Computed values

PBE gives substitutional Ga on the Cd site in cadmium nickel sulfide CdNiS<sub>2</sub> (space group P3m1, no. 156) (11.1% Ga) a total spin magnetic moment of the cell of 11.08 μ_B and a largest atomic spin magnetic moment of 0.868 μ_B.
r²SCAN gives a neutral Mg monovacancy in magnesium mercury zinc oxide Mg<sub>2</sub>HgZnO<sub>4</sub> (space group Amm2, no. 38) (32-atom cell) a total spin magnetic moment of the cell of 2 μ_B and a largest atomic spin magnetic moment of 0.332 μ_B.
LAK gives substitutional N on the O site (site 2 of 4) in magnesium aluminate (space group R3m, no. 160) (1 in 16) a total spin magnetic moment of the cell of 1 μ_B and a largest atomic spin magnetic moment of 0.535 μ_B.
PBEsol predicts that a neutral bromine antisite on the arsenic site in Sr₃AsBr₃ (space group Pm3̄m) (calculated in a cell of 28 atoms) has a total spin magnetic moment of the cell of 0.008 μ_B and a largest atomic spin magnetic moment of 0.000 μ_B.
r²SCAN predicts that substitutional Zn on the Ga site in scandium indium gallium oxide Sc<sub>2</sub>InGaO<sub>6</sub> (space group R3, no. 146) (1 in 4) has a total spin magnetic moment of the cell of 1 μ_B and a largest atomic spin magnetic moment of 0.119 μ_B.
PBEsol gives a neutral Sn monovacancy in potassium tin phosphide KSnP (space group P6<sub>3</sub>mc, no. 186) (24-atom cell) (remark: doubtful: the moment doesn't fit the electron count, so bands are partly filled on this k-mesh) a total spin magnetic moment of the cell of 0.889 μ_B and a largest atomic spin magnetic moment of 0.102 μ_B.
LDA gives a neutral Si vacancy in α-cristobalite SiO2 (space group P41212) (24-atom cell) a total spin magnetic moment of the cell of 4 μ_B and a largest atomic spin magnetic moment of 0.764 μ_B.
WC predicts that a neutral Al monovacancy (site 2 of 2) in gallium aluminum nitride Ga<sub>2</sub>AlN<sub>3</sub> (space group P3m1, no. 156) (48-atom cell) (remark: doubtful) has a total spin magnetic moment of the cell of 2.985 μ_B.